| Formula | Space group | Method | Result |
|---|---|---|---|
| SrNiTi(PO4)3 | R3 | HSE | computed lowest direct bandgap 1.10 eV |
| Ca5In | P4/mmm | r²SCAN | plasma frequency ωp 3.52 eV; vF,rms 5.11 ×10⁵ m/s; ρλ 22.2 ×10⁻¹⁶ Ω m²; smallest principal plasma frequency 3.44 eV; ωp,max 3.56 eV; figure of merit ρλ along the optimal transport axis 21.0 ×10⁻¹⁶ Ω m² |
| Ag6CuCl12 | P-1 | r2SCAN+U+rVV10 | ΔE_hull 30 meV/atom; crystal density 4.28 g/cm^3 |
| SmNiB4 | I4/mmm | r²SCAN | free-carrier plasma energy without interband screening 2.77 eV; lowest bulk plasmon energy 18.85 eV; αs (opaque sample) 49 %; daylight transmittance of a 10 nm film 32 %; hyperbolic bandwidth 0.00 eV; average interband dielectric loss factor ε″ over the 800–2500 nm band 29 |
| LT-ZrMo2O8 | - | r²SCAN | electron band mass 0.98 m₀ |
| Ni2Fe3Ti(PO4)6 | R3 | r2SCAN+U | enthalpy of formation -2.23 eV atom⁻¹ |
| BiSb | Pmma | r2SCAN+rVV10 | R at λ = 450 nm 77 %; R at λ = 550 nm 79 %; R at λ = 633 nm 76 %; R at λ = 650 nm 75 % |
| Ba2NiSbN | P4/mmm | r2SCAN+rVV10 | enthalpy of formation -0.80 eV atom⁻¹ |
| Ca2GeS4 | Ama2 | r2SCAN with spin–orbit coupling | SOC-induced valence-band spin splitting 0.00 meV; conduction-band spin splitting 0.00 meV |
| VPt2Al4 | R-3m | r²SCAN | ρλ along the worst axis 22.9 ×10⁻¹⁶ Ω m²; spin polarization of the current -11 % |
| Ba8CuAu2 | C2/m | r²SCAN | shortest Ba–Au distance 3.25 Å; shortest Ba–Cu distance 3.26 Å |
| FePa2GeO8 | Cmmm | r2SCAN+U | volume per atom 12.8 Å³ per atom |
| Sc6PtSe2 | P-62m | r²SCAN | plasma frequency ωp 2.23 eV; vF,rms 1.92 ×10⁵ m/s; ρλ 21.8 ×10⁻¹⁶ Ω m²; smallest principal plasma frequency 1.35 eV; ωp,max 3.35 eV; figure of merit ρλ along the optimal transport axis 10.3 ×10⁻¹⁶ Ω m² |
| Pu3SnC | Pm-3m | r²SCAN | enthalpy of formation -0.56 eV atom⁻¹ |
| Sc3CuIn2 | P4/mmm | r²SCAN | volume per atom 20.6 Å³ per atom |
| WMoTe4 | Cmm2 | r2SCAN+rVV10 shifted to the HSE06 gap | refractive index in the long-wavelength limit 3.76; high-frequency relative permittivity 14.1; n at 589 nm 4.54; static electronic birefringence 0.831; optical anisotropy Δn (589 nm) 1.093; direct absorption onset at α = 1 μm⁻¹ 1.45 eV |
| C17H16Cl2N2 | P-1 | HSE | computed lowest direct bandgap 4.06 eV; bandgap calculated with spin–orbit coupling (SOC) 3.99 eV |
| HfPdP | P-62m | r²SCAN | shear modulus G 71.5 GPa; Young's modulus (Y) 189 GPa; Poisson ratio 0.32; crystal density 11.1 g/cm^3; hydrostatic bulk modulus 174 GPa; universal elastic anisotropy index 0.11 |
| PdAu2Sn2Sb2 | C2/m | HSE | bandgap calculated with spin–orbit coupling (SOC) 0.00 eV |
| NbRuIrPt | Pmmm | r²SCAN | shortest Ir–Pt distance 2.74 Å; shortest Nb–Ru distance 2.74 Å |
| K2Au2UTe4 | C2/m | r2SCAN+rVV10 | electron effective mass along b 2.6 m₀; electron m* (∥ a) 13 m₀ |
| KAgTiF6 | P312 | r²SCAN | volume per atom 17.2 Å³ per atom |
| SrCuAs2O7 | P21/c | r²SCAN | stiffness coefficient c11 96.9 GPa; stiffness coefficient c12 47.5 GPa; stiffness coefficient c13 45.5 GPa; stiffness coefficient c22 122 GPa; stiffness coefficient c23 38.5 GPa; stiffness coefficient c33 104 GPa |
| MgB4 | Pnma | GW (G0W0 from r2SCAN) | computed lowest direct bandgap 1.21 eV; QP renormalization factor Z_VBM 0.79; Z(CBM) 0.79 |
| Zr5AgGe3 | P6_3/mcm | r²SCAN | electronic density of states at the Fermi level N(EF) 0.38 per eV per atom |
| Ti2MnPt | Fm-3m | r²SCAN | electron occupation of the 3d subshell per titanium atom 2.9; band center ε_3d − EF of occupied Ti states -2.26 eV; electron occupation of the 3d subshell per manganese atom 5.9; band center ε_3d − EF of occupied Mn states -2.16 eV; electron occupation of the 5d subshell per platinum atom 8.8; band center ε_5d − EF of occupied Pt states -4.74 eV |
| Rb2H(BH4) | Imm2 | HSE | computed lowest direct bandgap 4.84 eV; bandgap calculated with spin–orbit coupling (SOC) 4.84 eV |
| C10H20O2 | P2_1 | HSE | computed lowest direct bandgap 7.25 eV; bandgap calculated with spin–orbit coupling (SOC) 7.21 eV |
| ThB2C | R-3m | r²SCAN | shear modulus G 129 GPa; Young's modulus (Y) 314 GPa; Poisson ratio 0.22; crystal density 8.89 g/cm^3; hydrostatic bulk modulus 185 GPa; universal elastic anisotropy index 0.41 |
| Sr2RhTaO6 | Fm-3m | r²SCAN | mean Bader effective charge QB of Sr 1.65 e; mean Bader effective charge QB of Rh 1.46 e; mean Bader effective charge QB of Ta 2.94 e; mean Bader effective charge QB of O -1.28 e |
| Ta3Nb8Pt2 | P-1 | r²SCAN | partial DOS of Ta 5d states at EF per eV and Ta atom 0.70; partial DOS of Nb 4d states at EF per eV and Nb atom 0.75; partial DOS of Pt 5d states at EF per eV and Pt atom 0.38 |
| CaPtAl6 | P4/mmm | r²SCAN | electron occupation of the 5d subshell per platinum atom 9.1; band center ε_5d − EF of occupied Pt states -4.57 eV; electron occupation of the 3p subshell per aluminum atom 2.3; band center ε_3p − EF of occupied Al states -3.28 eV |